Task: estimate the r²SCAN result for V5SiC2 [Immm].
Answer: r2SCAN electron-phonon resistivity at 300 K in the lowest-resistivity direction, including any SOC correction 21.35 uOhm cm